Compound, Symmetry, Functional, Result
Ga2SrY, P4/mmm, DFT-r2SCAN, interband ε2 (0.5 eV) 29; interband ε2 (0.75 eV) 19; interband ε2 (1 eV) 17; interband ε2 (1.25 eV) 28; interband ε2 (1.5 eV) 23; interband ε2 (2 eV) 24
ordered SrZnSn0.5Si0.5, P-6m2, DFT-r2SCAN, interband ε2 (3 eV) 11; interband ε2 (5 eV) 6.7
InPd7Se2, I4/mmm, DFT-r2SCAN, interband ε2 (3 eV) 9.3; interband ε2 (5 eV) 5.1
Al3Ba, P63/mmc, DFT-r2SCAN, interband ε2 (3 eV) 15; interband ε2 (5 eV) 5.3
dicalcium nitride, R-3m, r2SCAN+rVV10, interband ε2 (0.5 eV) 0.00; interband ε2 (0.75 eV) 0.00; interband ε2 (1 eV) 0.00; interband ε2 (1.25 eV) 0.00; interband ε2 (1.5 eV) 0.02; interband ε2 (2 eV) 1.7
TiOs3Be8, P3m1, DFT-r2SCAN, interband ε2 (0.5 eV) 82; interband ε2 (0.75 eV) 35; interband ε2 (1 eV) 32; interband ε2 (1.25 eV) 29; interband ε2 (1.5 eV) 24; interband ε2 (2 eV) 24
Ca2Pd4Si3Zn, P-4m2, DFT-r2SCAN, interband ε2 (0.5 eV) 85; interband ε2 (0.75 eV) 54; interband ε2 (1 eV) 31; interband ε2 (1.25 eV) 19; interband ε2 (1.5 eV) 17; interband ε2 (2 eV) 11
Ag2SbTe3, Immm, r2SCAN+rVV10, interband ε2 (0.5 eV) 41; interband ε2 (0.75 eV) 32; interband ε2 (1 eV) 33; interband ε2 (1.25 eV) 22; interband ε2 (1.5 eV) 19; interband ε2 (2 eV) 22
iron, Fd-3m, DFT-r2SCAN, interband ε2 (3 eV) 16; interband ε2 (5 eV) 5.4
PdPtAuIn, F-43m, DFT-r2SCAN, interband ε2 (3 eV) 7.8; interband ε2 (5 eV) 5.8
Sr2PdZn6, P-3m1, DFT-r2SCAN, interband ε2 (0.5 eV) 105; interband ε2 (0.75 eV) 55; interband ε2 (1 eV) 41; interband ε2 (1.25 eV) 34; interband ε2 (1.5 eV) 28; interband ε2 (2 eV) 16
CaNSnY2, P4/mmm, DFT-r2SCAN, interband ε2 (0.5 eV) 13; interband ε2 (0.75 eV) 13; interband ε2 (1 eV) 13; interband ε2 (1.25 eV) 9.9; interband ε2 (1.5 eV) 8.9; interband ε2 (2 eV) 8.7
Pd3PtSe8, R-3m, r2SCAN+rVV10, interband ε2 (3 eV) 13; interband ε2 (5 eV) 4.7
Ag3Mg13, P-6m2, DFT-r2SCAN, interband ε2 (0.5 eV) 41; interband ε2 (0.75 eV) 20; interband ε2 (1 eV) 48; interband ε2 (1.25 eV) 80; interband ε2 (1.5 eV) 39; interband ε2 (2 eV) 18
BFe2PSc, I4mm, DFT-r2SCAN, interband ε2 (3 eV) 12; interband ε2 (5 eV) 7.4
Cu2InSn, Amm2, DFT-r2SCAN, interband ε2 (0.5 eV) 77; interband ε2 (0.75 eV) 76; interband ε2 (1 eV) 41; interband ε2 (1.25 eV) 27; interband ε2 (1.5 eV) 24; interband ε2 (2 eV) 24
Ag3La2Zn2, Cmcm, DFT-r2SCAN, interband ε2 (3 eV) 7.4; interband ε2 (5 eV) 5.9
Au5Sc6Sn, Immm, DFT-r2SCAN, interband ε2 (3 eV) 10; interband ε2 (5 eV) 8.9
Ga5InPd, P4/mmm, DFT-r2SCAN, interband ε2 (0.5 eV) 119; interband ε2 (0.75 eV) 135; interband ε2 (1 eV) 79; interband ε2 (1.25 eV) 47; interband ε2 (1.5 eV) 34; interband ε2 (2 eV) 20
CoFe2Mn, I4/mmm, DFT-r2SCAN, interband ε2 (3 eV) 24; interband ε2 (5 eV) 7.5
Bi3Se4, R-3m, r2SCAN+rVV10, interband ε2 (0.5 eV) 45; interband ε2 (0.75 eV) 18; interband ε2 (1 eV) 13; interband ε2 (1.25 eV) 11; interband ε2 (1.5 eV) 8.7; interband ε2 (2 eV) 14
Y4SiAsS2, P2/m, DFT-r2SCAN, interband ε2 (0.5 eV) 1.7; interband ε2 (0.75 eV) 1.1; interband ε2 (1 eV) 2.2; interband ε2 (1.25 eV) 3.8; interband ε2 (1.5 eV) 6.9; interband ε2 (2 eV) 7.8
ZnZr3, Pm-3n, DFT-r2SCAN, interband ε2 (3 eV) 11; interband ε2 (5 eV) 6.1
Ge4Sn2V6Y, P6/mmm, DFT-r2SCAN, interband ε2 (0.5 eV) 70; interband ε2 (0.75 eV) 56; interband ε2 (1 eV) 41; interband ε2 (1.25 eV) 31; interband ε2 (1.5 eV) 22; interband ε2 (2 eV) 16